An In atom (neighbours O at 2.06, 2.09, 2.28, 2.37 and 2.39 Å; H at 1.91 Å; nearest metal Zn at 3.15 Å; 1.91 Å from the defect) at an O vacancy holding one H (charge +1; as H on metal; the missing O was bonded to 2 In and 1 Zn; nearest metals In at 2.1 Å, In at 2.1 Å, Zn at 2.7 Å, Zn at 3.6 Å and Zn at 3.6 Å) in low-density amorphous InGaZnO4 (5.53 g/cm³) was studied in r2SCAN ΔSCF (remark: not checked against measurements; a learned potential made the glass; without the cell's charged background, about 0.2 eV higher per unit of positive charge), where its EB(In 3d) − ⟨EB(In 3d, defect-free film)⟩ equals 0.18 eV.